- Y-doped Σ3 (112)[1-10] symmetric tilt grain boundary in bcc Mo, one solute atom per 0.73 nm²: RPBE (remark: the same calculation in r2SCAN missed its lab check) segregation energy at the most stable site, relative to a substitutional site in bulk Mo (negative = favorable segregation) -0.19 eV